First-principles data

Formula; Space group; System; Theory; Bulk modulus [GPa]
MgSn3N4; No. 221; -; GGA-PBEsol; 163
K2MgBr2Cl2; No. 139; -; GGA-PBEsol; 22
Hf3TaAl2C2; No. 164; ordering with P-3m1 symmetry, 17% of pairs unlike; PET-OMAD-S (machine-learned potential); 139
Na2NiPbO4; No. 10; -; CHGNet 0.3.0 (machine-learned potential); 79